Within DFT (r2SCAN), V4CN3 (space group P3m1, no. 156) (at 1.5 gigapascals) is found to have a dilatation ΔV/V of -0.668 %.